{"formula": "Bi2SeI", "sg": "R-3m, No. 166", "xc": "HSE", "theoretical band gap with spin-orbit coupling [eV]": 0.00}
{"formula": "Pd2AuZn2", "sg": "P4/mbm, No. 127", "xc": "r²SCAN", "theoretical band gap with spin-orbit coupling [eV]": 0.00}
{"formula": "ordered Cs0.5Rb0.375Na0.125H", "sg": "R-3m, No. 166", "xc": "HSE", "theoretical band gap with spin-orbit coupling [eV]": 2.90}
{"formula": "Ca3Ag3Sb2P", "sg": "P-62m", "xc": "r²SCAN", "theoretical band gap with spin-orbit coupling [eV]": 0.05}
{"formula": "Sc6BiSb3As2", "sg": "C2/m", "xc": "HSE", "theoretical band gap with spin-orbit coupling [eV]": 0.00}
{"formula": "Rh3Sb", "sg": "P63/mmc, No. 194", "xc": "r²SCAN", "theoretical band gap with spin-orbit coupling [eV]": 0.00}
{"formula": "BaRhSn", "sg": "P4/nmm, No. 129", "xc": "r²SCAN", "theoretical band gap with spin-orbit coupling [eV]": 0.00}
{"formula": "Cu3SbS4", "sg": "P-43m, No. 215", "xc": "HSE", "theoretical band gap with spin-orbit coupling [eV]": 0.00, "experiment": "Cu3SbS4 (famatinite, I-42m): band gap = 0.74 eV (298 K)"}
{"formula": "Ni4Pt3Zn", "sg": "Pmma", "xc": "r²SCAN", "theoretical band gap with spin-orbit coupling [eV]": 0.00}
{"formula": "HfTaNb3", "sg": "Cmcm, No. 63", "xc": "r²SCAN", "theoretical band gap with spin-orbit coupling [eV]": 0.00}
{"formula": "Ba2Ag3AuIn4", "sg": "P-4m2, No. 115", "xc": "r²SCAN", "theoretical band gap with spin-orbit coupling [eV]": 0.00}
{"formula": "Mg3RuPt12", "sg": "P4/mmm, No. 123", "xc": "r²SCAN", "theoretical band gap with spin-orbit coupling [eV]": 0.00}